| crystal | system | method | remark | result |
|---|---|---|---|---|
| Ir(111), with a quarter layer of O in fcc hollows (2×2) | Cl atom (in Cl3MoO; bonded to Mo, and to Ir of the surface) of reacted MoOCl4 (split into Cl3MoO (on Ir and O) and Cl (on Ir)), coverage 0.98 per nm² | PBEsol ΔSCF on r²SCAN+rVV10 geometries | not checked against measurements; other products may be lower | Cl 2p3/2 BE shift (after adding the work function of the surface without adsorbates, reference: Cl attached to Mo in MoOCl$_{4}$ vapor) -1.86 eV |
| bare wurtzite ZnO(10-10) | Cl atom (in Cl3Si; bonded to Si, and to Zn of the surface) of the adsorbed product of the step SiCl3* → SiCl2* + Cl* (earlier: Si2Cl6 dissociates at its bond to SiCl3; SiCl3 = trichlorosilyl), coverage 0.75 per nm² | HSE06 ΔSCF on r²SCAN+rVV10 geometries | not checked against measurements; the product may have lower forms | E$_{B}$(Cl 2p3/2) − E$_{B}$(Cl 2p3/2, Cl bonded to Si in Si$_{2}$Cl$_{6}$ gas) -1.88 eV |
| (0001) surface of β-Si$_{3}$N$_{4}$ with NH$_{2}$ and NH coverages of 6.0 and 6.0 nm⁻² | Cl atom (in Cl4Si2; bonded to Si; one of 4 alike) of the adsorbed product of the step N-Si(SiCl3)Cl2* + H → N-Si(SiCl3)Cl* + HCl (earlier: Si2Cl6 binds at N-H and loses Cl as HCl; SiCl3 = trichlorosilyl), adsorbed at an areal density of 0.67/nm² | PBEsol ΔSCF on r²SCAN+rVV10 geometries | not checked against measurements; the product may have lower forms | E$_{B}$(Cl 2p3/2) − E$_{B}$(Cl 2p3/2, Cl bonded to Si in Si$_{2}$Cl$_{6}$ gas) -2.01 eV |
| bare Ta(110) | Cl atom (in AlCl2; bonded to Al, and to Ta of the surface) of the adsorbed product of the step AlCl3 → AlCl2* + Cl*, coverage 0.81 per nm² | RPBE ΔSCF on r²SCAN+rVV10 geometries | not checked against measurements; the product may have lower forms | Cl 2p3/2 BE shift (after adding the work function of the surface without adsorbates, reference: Cl attached to Al in AlCl$_{3}$ vapor) -2.69 eV |
| hydroxylated m-ZrO$_{2}$($\bar{1}$11) at a bridging OH coverage of 4.5 nm⁻² | Cl atom (in Cl4Ta; bonded to Ta) of the adsorbed product of the step O-H* + TaCl5 → O-TaCl4* + HCl, adsorbed at an areal density of 0.75/nm² | HSE06 ΔSCF on r²SCAN+rVV10 geometries | not checked against measurements; the product may have lower forms | core-level Cl 2p3/2 binding-energy shift relative to Cl bonded to Ta in gaseous TaCl$_{5}$, a mean over 5 such atoms -2.83 eV |
| α-cristobalite SiO$_{2}$(101) with 4.9 Q³ silanols/nm² | Cl atom (bonded to Al; accepting 2 H bonds from O) of intact adsorbed [AlMe2Cl]2, adsorbed at an areal density of 0.61/nm² | PBEsol ΔSCF on r²SCAN+rVV10 geometries | not checked against measurements; partly dissociated, with a bond stretched by over 18% | core-level Cl 2p3/2 binding-energy shift (relative to Cl bonded to 2 Al in gaseous [AlMe2Cl]2) -1.27 eV |
| bare AlN(10$\bar{1}$0) surface | Cl atom (bonded to Ta) of intact adsorbed TaCl5, adsorbed at an areal density of 1.08/nm² | HSE06 ΔSCF on r²SCAN+rVV10 geometries | not checked against measurements; partly dissociated, with a bond stretched by over 18%; at best metastable, as a reacted form is lower | core-level Cl 2p3/2 binding-energy shift relative to Cl bonded to Ta in gaseous TaCl$_{5}$, a mean over 5 such atoms -2.77 eV |
| F-terminated amorphous HfO$_{2}$ (6.7 F nm⁻²) | Cl atom (bonded to 2 F, and to O of the surface) of intact adsorbed ClF3, adsorbed at an areal density of 0.84/nm² | r²SCAN ΔSCF on r²SCAN+rVV10 geometries | not checked against measurements; one small patch, and a learned potential made the glass; the surface is metastable, as it has a lower form; partly dissociated, with a bond stretched by over 18%; at best metastable, as a reacted form is lower; less sure, as electrons probably drifted into a level that the hole pulls down | chlorine 2p3/2 core-electron binding energy shift (ΔCEBE) from Cl bonded to 3 F in gaseous ClF$_{3}$ -3.10 eV; Cl 2p3/2 final-state shift (screening part only) vs. Cl bonded to 3 F in ClF$_{3}$(g) -2.54 eV |